DFT results

Sc3Mg2Al (P4/mmm) by DFT-r2SCAN → magnon bandwidth 183 meV
K6ReP4 (P63mc) by DFT-r2SCAN → magnon bandwidth 71 meV
ScTiAu6 (Pmm2) by DFT-r2SCAN → magnon bandwidth 173 meV
Mo5Mn (Cmmm) by DFT-r2SCAN → magnon bandwidth 300 meV
Sc4Mg3Zn (P4/mmm) by DFT-r2SCAN → magnon bandwidth 212 meV
TiCoSn (Pnma) by DFT-r2SCAN → magnon bandwidth 265 meV
KTl2ReBr8 (P2/m) by DFT-r2SCAN → magnon bandwidth 128 meV